r²SCAN predicts that Y2FeSi4 (Amm2) has an average net Bader charge per Y atom of 1.64 e, an average net Bader charge per Fe atom of -0.77 e and an average net Bader charge per Si atom of -0.63 e.
HSE predicts that bismuth(III) selenide (R-3c) has a computed Eg^dir of 1.31 eV, a computed band gap including spin-orbit coupling of 0.46 eV and a computed direct band gap with SOC of 0.53 eV. Experimentally, Bi2Se3 (rhombohedral, R-3m) has a band gap of 0.3 eV (single crystal). Experimentally, Bi2Se3 (tetradymite, R-3m) has a band gap of 0.27 eV (298 K).
r²SCAN gives AgZnSn (I4/mmm) an absorption cross section per unit volume of a small sphere in water from 400 to 700 nm of 10 μm²/μm³ and an absorption cross section per unit volume of a small sphere in water from 700 to 1350 nm of 2.2 μm²/μm³.
r2SCAN+rVV10 gives cesium zinc plutonium telluride (CsZnPuTe3) (Cmcm) an average volume per atom of 36.7 Å³ per atom.